DFT results

crystal & space group & theory & remark & ΔH$_{mix}$ relative to NaH (Fm$\bar{3}$m) and KH (Fm$\bar{3}$m) [meV/atom] \\
\hline
ordered K$_{0.75}$Na$_{0.25}$H & No. 221 & r²SCAN & doubtful: the cell and its end members may not have kept one structure & 37.50 \\
ordered K$_{0.5}$Na$_{0.5}$H & No. 123 & GGA-PBEsol & doubtful: the cell and its end members may not have kept one structure & 51.61 \\